DFT results

Task: estimate the ωB97M-V/SMD//B3LYP-D4 result for the first intermediate in the aqueous cleavage of the Si-H bond of Si(SiH3)(OH)2-H (a cluster model of silicon) by OH⁻ (3 further explicit waters, etchant at 1 mol/L, associative path; at this point: adduct).
Answer: Si-H Wiberg bond order (bond to the leaving group) 0.72, intrinsic atomic orbital charge on the central Si 1.28 e and intrinsic atomic orbital charge on the leaving H -0.33 e

Task: estimate the ωB97M-V/SMD//B3LYP-D4 result for the first transition state in the aqueous cleavage of the Si-H bond of Si(OH)-H on an edge of a ten-atom cage cut from silicon and capped with H, as on a (100) face (a cluster model of silicon) by HF2⁻ (3 further explicit waters, etchant at 1 mol/L, associative path; at this point: Si-F forms and 2 H transfers).
Answer: Si-H Wiberg bond order (bond to the leaving group) 0.82, intrinsic atomic orbital charge on the central Si 0.79 e, intrinsic atomic orbital charge on the leaving H -0.24 e and Si-F Wiberg bond order (forming bond) 0.18

Q: What does ωB97M-V/SMD//B3LYP-D4 give for the intermediate in the aqueous oxidation of the Si-H bond of SiHF2-H by H2O2 (3 further explicit waters, etchant at 1 mol/L, multistep oxidation; at this point: adduct)?
A: The Si-H Wiberg bond order (bond to the leaving group) is 0.83, the intrinsic atomic orbital charge on the central Si is 1.45 e, the intrinsic atomic orbital charge on the leaving H is -0.23 e and the Si-O Wiberg bond order (new bond) is 0.47.

Task: estimate the ωB97M-V/SMD//B3LYP-D4 result for the second transition state in the aqueous oxidation of the Si-H bond of Si-H at a corner of a ten-atom cage cut from silicon and capped with H, as on a (111) face (a cluster model of silicon) by H2O2 (3 further explicit waters, etchant at 1 mol/L, multistep oxidation; at this point: H-O forms, Si-H breaks and O-O breaks).
Answer: Si-H Wiberg bond order (bond to the leaving group) 0.70, intrinsic atomic orbital charge on the central Si 0.36 e and intrinsic atomic orbital charge on the leaving H -0.10 e

Q: What does ωB97M-V/SMD//B3LYP-D4 give for the second transition state in the aqueous cleavage of the Si-H bond of SiH(SiH3)2-H (a cluster model of silicon) by OH⁻ (no further explicit waters, etchant at 1 mol/L, associative path; at this point: Si-H breaks and H transfer)?
A: The Si-H Wiberg bond order (bond to the leaving group) is 0.15, the intrinsic atomic orbital charge on the central Si is 0.64 e and the intrinsic atomic orbital charge on the leaving H is -0.66 e.

Task: estimate the ωB97M-V/SMD//B3LYP-D4 result for the first intermediate in the aqueous oxidation of the Si-H bond of Si(NH2)3-H (a cluster model of hydrogen-rich nitride or polysilazane) by H2O2 (3 further explicit waters, etchant at 1 mol/L, multistep oxidation; at this point: adduct).
Answer: Si-H Wiberg bond order (bond to the leaving group) 0.80, intrinsic atomic orbital charge on the central Si 1.50 e, intrinsic atomic orbital charge on the leaving H -0.25 e and Si-O Wiberg bond order (new bond) 0.53

Task: estimate the ωB97M-V/SMD//B3LYP-D4 result for the intermediate in the aqueous cleavage of the Si-H bond of SiH2(SiH3)-H (a cluster model of silicon) by HF2⁻ (3 further explicit waters, etchant at 1 mol/L, associative path; at this point: adduct).
Answer: Si-H Wiberg bond order (bond to the leaving group) 0.91, intrinsic atomic orbital charge on the central Si 0.62 e, intrinsic atomic orbital charge on the leaving H -0.18 e and Si-F Wiberg bond order (new bond) 0.26

Q: What does ωB97M-V/SMD//B3LYP-D4 give for the first transition state in the aqueous cleavage of the Si-H bond of Si(OH)3-H by OH⁻ (3 further explicit waters, etchant at 1 mol/L, associative path; at this point: Si-O forms)?
A: The Si-H Wiberg bond order (bond to the leaving group) is 0.82, the intrinsic atomic orbital charge on the central Si is 1.66 e, the intrinsic atomic orbital charge on the leaving H is -0.24 e and the Si-O Wiberg bond order (forming bond) is 0.17.

Q: What does ωB97M-V/SMD//B3LYP-D4 give for the first transition state in the aqueous cleavage of the Si-H bond of Si(GeH3)(SiH3)(OH)-H (a cluster model of SiGe) by F⁻ (3 further explicit waters, etchant at 1 mol/L, associative path; at this point: Si-F forms)?
A: The Si-H Wiberg bond order (bond to the leaving group) is 0.88, the intrinsic atomic orbital charge on the central Si is 0.84 e, the intrinsic atomic orbital charge on the leaving H is -0.19 e and the Si-F Wiberg bond order (forming bond) is 0.18.

Task: estimate the ωB97M-V/SMD//B3LYP-D4 result for the second transition state in the aqueous oxidation of the Si-H bond of SiH2F-H by H2O2 (3 further explicit waters, etchant at 1 mol/L, multistep oxidation; at this point: 2 H transfers).
Answer: Si-H Wiberg bond order (bond to the leaving group) 0.87, intrinsic atomic orbital charge on the central Si 1.07 e and intrinsic atomic orbital charge on the leaving H -0.22 e

Task: estimate the ωB97M-V/SMD//B3LYP-D4 result for the first transition state in the aqueous oxidation of the Si-H bond of Si(SiH3)(NH2)(OH)-H (a cluster model of silicon with nitrogen) by peracetic acid (3 further explicit waters, etchant at 1 mol/L, multistep oxidation; at this point: Si-O forms).
Answer: Si-H Wiberg bond order (bond to the leaving group) 0.83, intrinsic atomic orbital charge on the central Si 1.14 e, intrinsic atomic orbital charge on the leaving H -0.23 e and Si-O Wiberg bond order (forming bond) 0.23

Q: What does ωB97M-V/SMD//B3LYP-D4 give for the first intermediate in the aqueous cleavage of the Si-H bond of Si(GeH3)F2-H (a cluster model of SiGe) by HF2⁻ (3 further explicit waters, etchant at 1 mol/L, associative path; at this point: adduct)?
A: The Si-H Wiberg bond order (bond to the leaving group) is 0.86, the intrinsic atomic orbital charge on the central Si is 1.40 e and the intrinsic atomic orbital charge on the leaving H is -0.22 e.

Task: estimate the ωB97M-V/SMD//B3LYP-D4 result for the intermediate in the aqueous oxidation of the Si-H bond of Si(GeH3)3-H (a cluster model of SiGe) by HO2⁻ (3 further explicit waters, etchant at 1 mol/L, multistep oxidation; at this point: adduct).
Answer: Si-H Wiberg bond order (bond to the leaving group) 0.90, intrinsic atomic orbital charge on the central Si 0.47 e, intrinsic atomic orbital charge on the leaving H -0.15 e and Si-O Wiberg bond order (new bond) 0.38

Q: What does ωB97M-V/SMD//B3LYP-D4 give for the intermediate in the aqueous cleavage of the Si-H bond of SiH(SiH3)2-H (a cluster model of silicon) by water (helped by ethylenediamine) (3 further explicit waters, etchant at 1 mol/L, associative path; at this point: adduct)?
A: The Si-H Wiberg bond order (bond to the leaving group) is 0.90, the intrinsic atomic orbital charge on the central Si is 0.40 e, the intrinsic atomic orbital charge on the leaving H is -0.17 e and the Si-O Wiberg bond order (new bond) is 0.35.

Q: What does ωB97M-V/SMD//B3LYP-D4 give for the second transition state in the aqueous oxidation of the Si-H bond of Si(SiH3)(OH)2-H (a cluster model of silicon) by H2O2 (3 further explicit waters, etchant at 1 mol/L, multistep oxidation; at this point: H-O forms, Si-H breaks, O-O breaks and H transfer)?
A: The Si-H Wiberg bond order (bond to the leaving group) is 0.55, the intrinsic atomic orbital charge on the central Si is 1.32 e and the intrinsic atomic orbital charge on the leaving H is -0.20 e.

Q: What does ωB97M-V/SMD//B3LYP-D4 give for the second transition state in the aqueous oxidation of the Si-H bond of Si(AsH2)(SiH3)(OH)-H (a cluster model of silicon with arsenic) by HO2⁻ (3 further explicit waters, etchant at 1 mol/L, multistep oxidation; at this point: H-O forms, Si-H breaks and O-O breaks) (remark: probably too high, as this functional overestimates saddles with a long O-O bond)?
A: The Si-H Wiberg bond order (bond to the leaving group) is 0.59, the intrinsic atomic orbital charge on the central Si is 1.04 e and the intrinsic atomic orbital charge on the leaving H is -0.12 e.

Q: What does ωB97M-V/SMD//B3LYP-D4 give for the intermediate in the aqueous cleavage of the Si-H bond of Si(OSiH3)3-H (a cluster model of silicon's native oxide) by water (helped by H3PO4) (3 further explicit waters, etchant at 1 mol/L, associative path; at this point: adduct)?
A: The Si-H Wiberg bond order (bond to the leaving group) is 0.83, the intrinsic atomic orbital charge on the central Si is 1.62 e and the intrinsic atomic orbital charge on the leaving H is -0.21 e.

Task: estimate the ωB97M-V/SMD//B3LYP-D4 result for the intermediate in the aqueous oxidation of the Si-H bond of Si(OSiH3)(SiH3)(OH)-H (a cluster model of silicon with oxygen) by HO2⁻ (3 further explicit waters, etchant at 1 mol/L, multistep oxidation; at this point: adduct).
Answer: Si-H Wiberg bond order (bond to the leaving group) 0.82, intrinsic atomic orbital charge on the central Si 1.23 e and intrinsic atomic orbital charge on the leaving H -0.23 e

Q: What does ωB97M-V/SMD//B3LYP-D4 give for the second transition state in the aqueous cleavage of the Si-H bond of SiH2(SiH3)-H (a cluster model of silicon) by F⁻ (3 further explicit waters, etchant at 1 mol/L, associative path; at this point: Si-H breaks and H transfer)?
A: The Si-H Wiberg bond order (bond to the leaving group) is 0.19, the intrinsic atomic orbital charge on the central Si is 0.82 e and the intrinsic atomic orbital charge on the leaving H is -0.23 e.

Task: estimate the ωB97M-V/SMD//B3LYP-D4 result for the second transition state in the aqueous cleavage of the Si-H bond of Si(GeH3)2F-H (a cluster model of SiGe) by HF (3 further explicit waters, etchant at 1 mol/L, associative path; at this point: Si-H breaks and H transfer).
Answer: Si-H Wiberg bond order (bond to the leaving group) 0.37, intrinsic atomic orbital charge on the central Si 1.09 e and intrinsic atomic orbital charge on the leaving H -0.28 e

Q: What does ωB97M-V/SMD//B3LYP-D4 give for the second transition state in the aqueous cleavage of the Si-H bond of SiH(SiH3)2-H (a cluster model of silicon) by water (3 further explicit waters, in pure water, associative path; at this point: Si-H breaks and 2 H transfers)?
A: The Si-H Wiberg bond order (bond to the leaving group) is 0.55, the intrinsic atomic orbital charge on the central Si is 0.48 e and the intrinsic atomic orbital charge on the leaving H is -0.32 e.

Task: estimate the ωB97M-V/SMD//B3LYP-D4 result for aqueous Si(SiH3)(OH)2-H (before any attack on the bond shown by the dash).
Answer: Si-H Wiberg bond order (bond to the leaving group) 0.87, intrinsic atomic orbital charge on the central Si 1.24 e, intrinsic atomic orbital charge on the leaving H -0.21 e, HOMO energy -10.141 eV and LUMO energy (may be a diffuse state) 0.832 eV

Q: What does ωB97M-V/SMD//B3LYP-D4 give for the intermediate in the aqueous cleavage of the Si-H bond of Si(SiH3)(PH2)(OH)-H (a cluster model of silicon with phosphorus) by water (3 further explicit waters, in pure water, associative path; at this point: adduct)?
A: The Si-H Wiberg bond order (bond to the leaving group) is 0.86, the intrinsic atomic orbital charge on the central Si is 1.01 e and the intrinsic atomic orbital charge on the leaving H is -0.20 e.

Task: estimate the ωB97M-V/SMD//B3LYP-D4 result for the intermediate in the aqueous cleavage of the Si-H bond of SiHF2-H by HF (3 further explicit waters, etchant at 1 mol/L, associative path; at this point: adduct).
Answer: Si-H Wiberg bond order (bond to the leaving group) 0.86, intrinsic atomic orbital charge on the central Si 1.49 e and intrinsic atomic orbital charge on the leaving H -0.24 e

Task: estimate the ωB97M-V/SMD//B3LYP-D4 result for the transition state in the aqueous oxidation of the Si-H bond of SiH(SiH3)2-H (a cluster model of silicon) by H2O2 with H3O⁺ (3 further explicit waters, etchant at 1 mol/L, its parts already together, one-step oxidation; at this point: Si-O forms, H-O forms, Si-H breaks, O-O breaks and 2 H transfers) (remark: probably too high, as this functional overestimates saddles with a long O-O bond).
Answer: Si-H Wiberg bond order (bond to the leaving group) 0.66, intrinsic atomic orbital charge on the central Si 0.26 e, intrinsic atomic orbital charge on the leaving H -0.02 e and Si-O Wiberg bond order (forming bond) 0.12

Q: What does ωB97M-V/SMD//B3LYP-D4 give for the intermediate in the aqueous cleavage of the Si-H bond of Si(SiH3)3-H (a cluster model of silicon) by HF2⁻ with NH4⁺ (3 further explicit waters, etchant at 1 mol/L, its parts already together, associative path; at this point: adduct)?
A: The Si-H Wiberg bond order (bond to the leaving group) is 0.90, the intrinsic atomic orbital charge on the central Si is 0.33 e, the intrinsic atomic orbital charge on the leaving H is -0.15 e and the Si-F Wiberg bond order (new bond) is 0.25.

Q: What does ωB97M-V/SMD//B3LYP-D4 give for the transition state in the aqueous oxidation of the Si-H bond of Si(SiH3)3-H (a cluster model of silicon) by H2O2 with H3O⁺ (3 further explicit waters, etchant at 1 mol/L, its parts already together, one-step oxidation; at this point: Si-O forms, H-O forms, Si-H breaks, O-O breaks and 2 H transfers) (remark: probably too high, as this functional overestimates saddles with a long O-O bond)?
A: The Si-H Wiberg bond order (bond to the leaving group) is 0.67, the intrinsic atomic orbital charge on the central Si is 0.05 e, the intrinsic atomic orbital charge on the leaving H is -0.01 e and the Si-O Wiberg bond order (forming bond) is 0.12.

Q: What does ωB97M-V/SMD//B3LYP-D4 give for the second transition state in the aqueous oxidation of the Si-H bond of Si(SiH3)3-H (a cluster model of silicon) by HO2⁻ (3 further explicit waters, etchant at 1 mol/L, multistep oxidation; at this point: H-O forms, Si-H breaks, O-O breaks and H transfer) (remark: probably too high, as this functional overestimates saddles with a long O-O bond)?
A: The Si-H Wiberg bond order (bond to the leaving group) is 0.53, the intrinsic atomic orbital charge on the central Si is 0.38 e and the intrinsic atomic orbital charge on the leaving H is -0.13 e.

Q: What does ωB97M-V/SMD//B3LYP-D4 give for the first transition state in the aqueous cleavage of the Si-H bond of Si(GeH3)F2-H (a cluster model of SiGe) by HF2⁻ (3 further explicit waters, etchant at 1 mol/L, associative path; at this point: Si-F forms)?
A: The Si-H Wiberg bond order (bond to the leaving group) is 0.88, the intrinsic atomic orbital charge on the central Si is 1.35 e, the intrinsic atomic orbital charge on the leaving H is -0.19 e and the Si-F Wiberg bond order (forming bond) is 0.15.

Task: estimate the ωB97M-V/SMD//B3LYP-D4 result for the first intermediate in the aqueous cleavage of the Si-H bond of Si(SiH3)(PH2)(OH)-H (a cluster model of silicon with phosphorus) by OH⁻ (3 further explicit waters, etchant at 1 mol/L, associative path; at this point: adduct).
Answer: Si-H Wiberg bond order (bond to the leaving group) 0.85, intrinsic atomic orbital charge on the central Si 1.01 e and intrinsic atomic orbital charge on the leaving H -0.21 e

Q: What does ωB97M-V/SMD//B3LYP-D4 give for the second transition state in the aqueous cleavage of the Si-H bond of Si(OSiH3)3-H (a cluster model of silicon's native oxide) by HF with acetic acid (3 further explicit waters, etchant at 1 mol/L, its parts already together, associative path; at this point: Si-H breaks and H transfer)?
A: The Si-H Wiberg bond order (bond to the leaving group) is 0.32, the intrinsic atomic orbital charge on the central Si is 1.84 e and the intrinsic atomic orbital charge on the leaving H is -0.31 e.

Task: estimate the ωB97M-V/SMD//B3LYP-D4 result for the second transition state in the aqueous oxidation of the Si-H bond of Si(OSiH3)3-H (a cluster model of silicon's native oxide) by ClO⁻ (3 further explicit waters, etchant at 1 mol/L, multistep oxidation; at this point: H-O forms, Si-H breaks and O-Cl breaks).
Answer: Si-H Wiberg bond order (bond to the leaving group) 0.53, intrinsic atomic orbital charge on the central Si 1.69 e and intrinsic atomic orbital charge on the leaving H -0.20 e